DFT results

compound	symmetry	system	theory	VBM depth below vacuum [eV]	experimental value
HfSe	P-6m2	(11-20) surface, 7.0 Å film	rSCAN	3.67	-
In6PN5	P31m, No. 157	(10-10) surface, 16.4 Å slab	HSE06	5.43	-
rutile germanium(IV) oxide	P42/mnm, No. 136	(110) surface, 6.3 Å slab	r2SCAN	8.45	-
In2AsSb	P3m1	(11-20) surface, 4.5 Å film	HSEsol	5.61	-
mercury(II) selenide	-	(110)-oriented film, ca. 9 Å thick, outermost selenium exchanged for tellurium	WC	4.80	-
BiNbLi2O6	R-3, No. 148	(11-20) surface, 10.4 Å slab	HSE03	8.06	-
GaInAs2	C2, No. 5	(100) surface, 14.8 Å slab	PBEsol	4.87	-
GaIn2P2Sb	P3m1, No. 156	(11-20) surface, 8.5 Å slab	r2SCAN	5.07	-
scandium orthoaluminate perovskite	Pnma, No. 62	(001) surface, 7.5 Å slab	r2SCAN	6.77	-
diniobium pentoxide	Pmmn, No. 59	(010) surface, 19.3 Å slab	r2SCAN+D3(BJ)	6.08	Nb2O5 (phase not stated): ionisation energy = 7.79 eV
GaInAsP	P3m1, No. 156	(11-20) surface, 8.3 Å slab	PBEsol	5.25	-
hafnium zirconate	P21, No. 4	(100) surface, 15.3 Å slab	PBEsol	7.33	-
Al5InSb6	P31m	(10-10) surface, 6.5 Å film	HSE06	5.48	-
calcium dibromide	-	(001)-oriented film, ca. 11 Å thick, outermost calcium exchanged for strontium	HSE06	6.76	-
Cd3SSe2	Immm, No. 71	(001) surface, 11.8 Å slab	HSE06	5.49	-
Ga2AlP2As	P3m1	(11-20) surface, 7.8 Å film	HSE06@PBE	5.79	-